When 180° domain wall on (010) in ferroelectric orthorhombic Pca2_1 HfO₂ with Al substituted for Hf at the wall (tetragonal pattern kept, polar layers in register, -2% biaxial strain transverse to the polar axis, charge -1, defect at (0, 0, 0) (non-polar parent cell), 1 defect per 52 Å² of wall) is calculated with r2SCAN on r2SCAN+rVV10 geometries (remark: not checked against measurements; uncorrected for its images' field, which can attract the wall), the size of its energy difference between the two domains is 0.000 eV.